- C7H5IO2 (#4), 4.5 GPa: vdW-DF (remark: doubtful) electron band mass 2.10 m0
- 2H-MoTe2 (#194), (11-20) in-plane biaxial strain of +1.5%, no out-of-plane cell relaxation: HISS (remark: doubtful) electron band mass 0.51 m0
- ordered GaTeCl0.5Br0.5 (#8): rVV10 electron band mass 0.32 m0
- CO2 (#136): rVV10 electron band mass 0.71 m0